Computed values

PBEsol predicts that Ce₂AuZnSi₂ (space group P6̄m2) has an energy of formation of -0.62 eV per atom.

revTPSS gives Mg₃ZnO₄ (space group Pm3̄m) (-1% (001) biaxial strain) a theoretical smallest direct gap of 3.476 eV.

PBEsol predicts that CsHSe (space group Ama2) has a static permittivity of 6.6.

HSE06+D3(BJ) predicts that CuAlCOCl₄ (space group P1̄) (-0.5% uniaxial strain parallel to [100]) (remark: doubtful: the cell may not be fully relaxed) has a theoretical smallest direct gap of 5.560 eV.

HSE06 gives MoAlOCl₄ (space group C2/m) a density of states within about 0.2 eV of the Fermi level of 0.237 states/eV per atom and a spin polarisation near the Fermi level of -53.87 %.

PET-OMAD-S (machine-learned potential) gives Mg3Y6Al2In (space group Immm) (+1.5% shear strain between [010] and [001]) an energy relative to the unstrained cell of 0.903 meV/atom and a shear stress of 0.778 GPa.

PBEsol predicts that Ta₃TiMo₂ (space group P4/mmm) has a volume of 16.6 Å³ per atom.

r2SCAN gives Cu₂AlBS₄ (space group I4̄) a lowest optical phonon at the zone centre (negative if imaginary) of 90.87 cm⁻¹.

r2SCAN predicts that LaTe₂ (lanthanum ditelluride) (space group Pmmn) has a theoretical band gap of 0.00 eV.

HSE06 gives Ti4C2GeSn (space group P-6m2) a density of states within about 0.2 eV of the Fermi level of 0.310 states/eV per atom.

PBEsol gives Li2CuAs (space group P63/mmc) a theoretical band gap of 0.00 eV.

evGW@r2SCAN gives BaZrF6 (space group Cmme) (+3% biaxial strain in the (001) plane, other dimensions held) a theoretical band gap of 11.68 eV.